crystal	symmetry	theory	remark	incompressibility [GPa]	expt.
FrYTe2	P6_3/mmc, no. 194	PET-MAD-S 1.6 (machine-learned potential)	-	27	-
hcp Ca	-	DFT-LDA	-	20	Ca (Fm-3m): bulk modulus = 17.5 GPa (298 K)
In6Si5	R-3c, no. 167	DFT (PBEsol)	-	62	-
NiZnAl	P4_2/mmc, no. 131	DFT (PBEsol)	-	120	-
CrAu3	Pm-3m, no. 221	SevenNet-l3i5 (machine-learned potential)	-	126	-
Mg3InGaO6	R3m, no. 160	MACE-MPA-0 (machine-learned potential)	-	130	-
SrCu5	F-43m, no. 216	PET-OMAD-S (machine-learned potential)	-	89	-
Ti2CoIr3	R-3m	DFT (r2SCAN)	-	261	-
MgIr2In	P4/mmm, no. 123	DFT (PBEsol)	-	184	-
ZrMoN2	P-6m2, no. 187	DFT (PBEsol)	-	304	-
TaMo2VSi4	Pmm2, no. 25	PET-MAD-S 1.6 (machine-learned potential)	doubtful: it relaxed to a cell whose proportions differ from the given one's by over 8%	184	-
NaLiS	P4_2/mmc, no. 131	DFT (PBEsol)	-	35	-
Mn3HgS2Te2	P3m1, no. 156	PET-OMat-S (machine-learned potential)	not the ground state	40	-
HfAg	P2_1/m, no. 11	DFT (PBEsol)	doubtful: it relaxed to a cell whose proportions differ from the given one's by over 8%	122	-
MoIr2Cu	P4/mmm, no. 123	PET-OMat-S (machine-learned potential)	-	239	-
ordered TiI0.5Cl0.5Br2	Pm, no. 6	rVV10	-	17	-
Sr4MnPdO6	C2/m, no. 12	PET-OMat-S (machine-learned potential)	-	94	-
ordered CdS0.75Te0.125Se0.125	Pm, no. 6	MACE-MPA-0 (machine-learned potential)	-	46	-